Simulation summary

formula; theory; remark; total dielectric constant (electronic + ionic)
amorphous Ge32Te40Se28; r2SCAN meta-GGA; a learned potential made the glass; 18.517
Al0.52Si0.28Hf0.2O1.74 glass; r2SCAN meta-GGA; a learned potential made the glass; 7.879
Sn0.54Zn0.31Zr0.08In0.07O1.66 glass; r2SCAN meta-GGA; a learned potential made the glass; 15.945
hafnium aluminum oxynitride glass (Hf0.85Al0.15O1.522N0.269); r2SCAN meta-GGA; a learned potential made the glass; 19.743